compound, case, functional, remark, ¹⁷O quadrupole coupling C_Q (eQV_zz/h) [MHz]
a-GaZnO (Ga:Zn = 1:1), "O atom (bonded to 1 Ga and 2 Zn; 3.12 Å from the defect) at an O vacancy (charge 0; the missing O was bonded to 2 Ga and 1 Zn; nearest metals Ga at 1.4 Å, Zn at 1.9 Å, Ga at 2.0 Å, Ga at 3.3 Å and Ga at 3.4 Å)", HSE06 on r2SCAN geometries, such values missed their lab check; a learned potential made the glass, -3.43
a-InZnO (In:Zn = 1:1), "O atom (bonded to 4 Zn; 1.99 Å from the defect) at interstitial H (charge -1; as a hydroxyl; nearest metals Zn at 2.6 Å, Zn at 2.6 Å, In at 2.7 Å, In at 2.7 Å and Zn at 3.0 Å)", HSE06 on r2SCAN geometries, "such values missed their lab check; a learned potential made the glass; it may ionize in a larger cell; metals trap two of the electrons, and in HSE06 such forms are almost never as stable as charge +1; includes a lasting rearrangement of the glass", -2.07